* Fe₅BeB₂ (I4/mcm, no. 140): DFT-r2SCAN net magnetic moment μ 1.4 μ_B/atom
* Li₆Ba₃Fe₃Al₃As₈P (Pmmn, no. 59): DFT-r2SCAN atomic volume 20 Å³ per atom
* SnOS (R3̄m, no. 166): r²SCAN+rVV10 calculated smallest valence-to-conduction band separation at the same k-point 2.22 eV
* Ti₄GeSi₇ (P1̄, no. 2): DFT-r2SCAN atomic volume 14 Å³ per atom
* PtSnS₂ (Pmc2₁, no. 26), no spin: r²SCAN+rVV10 formation energy from the elements -0.5 eV atom⁻¹
* InVO₄-III: DFT-r2SCAN calculated electronic band gap 3.6 eV
* Zn₄InP₅ (P2/m, no. 10): r²SCAN+rVV10 theoretical density 4.47 g/cm³, formation energy with respect to competing phases 29 meV atom⁻¹, atomization energy per atom 2.97 eV atom⁻¹
* CoZn (Pnma, no. 62), (010)-oriented surface: DFT-PBEsol workfunction 4.9 eV